electron-attachment-induced cleavage of vapor-phase MoO2Cl into neutral MoOCl and the atomic oxygen anion by CCSD(T)//ωB97X-D3(BJ) (remark: not checked against measurements; some of this molecule's thresholds have a large triples correction) -> thermochemical threshold Eth(0 K) 4.93 eV
gas-phase electron-impact dissociative ionization Ru(O)H2 + e⁻ → H⁺ + Ru(O)H + 2e⁻ by CCSD(T)//ωB97X-D3(BJ) (remark: not checked against measurements; some of this molecule's thresholds have a large triples correction) -> thermochemical threshold Eth(0 K) 16.38 eV
gas-phase DEA pathway from RuH2(PF3)3 to the fragment anion PF3⁻ and its neutral counterpart RuH2(PF3)2 by ωB97M-V//ωB97X-D3(BJ) (remark: not checked against measurements) -> thermochemical threshold Eth(0 K) 2.09 eV
electron-attachment-induced dissociation of gaseous SiH2·THF into SiH·THF and a free H⁻ ion, thf: tetrahydrofuran by B2GP-PLYP-D3(BJ)//ωB97X-D3(BJ) (remark: not checked against measurements) -> thermochemical threshold Eth(0 K) 2.71 eV
gas-phase dissociative electron attachment e⁻ + SiMe(OSiH3) → SiMe⁻ + SiH3O by B2GP-PLYP-D3(BJ)//ωB97X-D3(BJ) (remark: not checked against measurements) -> thermochemical threshold Eth(0 K) 4.69 eV
the gas-phase dissociative ionization e⁻ + IrCp(CO)(PH3) → Ir(CO)(PH3)⁺ + Cp + 2 e⁻ by B2GP-PLYP-D3(BJ)//ωB97X-D3(BJ) (remark: not checked against measurements) -> thermochemical threshold Eth(0 K) 11.79 eV
the gas-phase dissociative electron attachment e⁻ + Te(vinyl)Cl → TeCl⁻ + C2H3 by PBE0-D3(BJ)//ωB97X-D3(BJ) (remark: not checked against measurements) -> thermochemical threshold Eth(0 K) 0.34 eV
gas-phase dissociative electron attachment e⁻ + toluene → Ph⁻ + CH3 by r²SCAN-D4//ωB97X-D3(BJ) (remark: not checked against measurements) -> thermochemical threshold Eth(0 K) 3.16 eV